- inverse trirutile V2WO6: DFT-r2SCAN theoretical least direct gap 0.24 eV
- RbScCrF6 in P4mm: DFT-HSE06 narrowing of the HSE06 gap on aligning the spins 0.37 eV, HSE06 gap with parallel spins 3.49 eV